Calculated properties

DFT (PBEsol) predicts that trigonal TlSrO₆I [P312, trigonal] has a bulk modulus of 82 GPa.
PET-OMat-S (machine-learned potential) gives trigonal Al₂Ni₃PdTa₂ [P3m1, trigonal] a bulk modulus of 184 GPa.